According to RPBE on r²SCAN geometries, In on Zr's site in amorphous Ni50Zr50 (mean over sites) (remark: the same calculation in r2SCAN missed its lab check; a learned potential made the glass; only 2 sites gave a value; sites were chosen for an easy hop of the host's atom) has an Ea(vacancy hop) − Ea(Zr self-hop), from barrier difference minus vacancy binding of 0.02 eV.